r²SCAN predicts that Ag4Cd2Ge2SeSTe6 (Pm, no. 6) has a mixing energy relative to Ag2CdGeSeTe3 and Ag2CdGeSTe3 in the Ama2 structure of -0.543 meV per atom.